When 2H-MoSe$_2$ (P63/mmc) doped on the Mo site to V/(V + Mo) = 12.5% (2.0×10²¹ cm⁻³) (layered bulk, neutral dopants in a periodic supercell, undoped r2SCAN+rVV10 lattice parameters, without SOC) is calculated with HSE06 on r2SCAN+rVV10 geometries (remark: not checked against measurements; its carriers are neither clearly free nor bound; the valence band edge is ill-defined), the mean energy of the majority-spin V d level in the conduction band (above the valence band edge) is 1.75 eV, the bottom of the majority-spin V d level in the conduction band (above the valence band edge) is 1.45 eV, the top of the majority-spin V d level in the conduction band (above the valence band edge) is 2.24 eV, the filling of the majority-spin V d level in the conduction band is 0.0 % and the share on V of the majority-spin V d level in the conduction band is 39 %. When 2H-WS$_2$ (P63/mmc) doped on the W site to V/(V + W) = 12.5% (2.3×10²¹ cm⁻³) (layered bulk, neutral dopants in a periodic supercell, undoped r2SCAN+rVV10 lattice parameters, without SOC) is calculated with r2SCAN on r2SCAN+rVV10 geometries (remark: not checked against measurements), the mean energy of the majority-spin V d level in the conduction band (above the valence band edge) is 1.75 eV, the bottom of the majority-spin V d level in the conduction band (above the valence band edge) is 0.970 eV, the top of the majority-spin V d level in the conduction band (above the valence band edge) is 2.66 eV, the filling of the majority-spin V d level in the conduction band is 0.0 % and the share on V of the majority-spin V d level in the conduction band is 46 %.